Computed values

HSE06 run on antiperovskite Co₃MgC (remark: doubtful; without LO-TO splitting) finished: top optical phonon = 609 cm-1
SevenNet-l3i5 (machine-learned potential) run on AlB2-type zirconium diboride, -1.6% uniaxial deformation along [11̄00] (remark: without LO-TO splitting) finished: top optical phonon = 778 cm-1
PET-OMAD-S (machine-learned potential) run on VHfWC₃ (P3̄m1) (remark: without LO-TO splitting) finished: top optical phonon = 702 cm-1
HSE06 run on In₄GaP₄Sb (Imm2) (remark: without LO-TO splitting) finished: top optical phonon = 339 cm-1